Calculated properties

[r²SCAN] La₂Rh₂Ir₃B₄ in Fmmm: resistivity–mean free path product along the worst axis = 46.4 ×10⁻¹⁶ Ω m²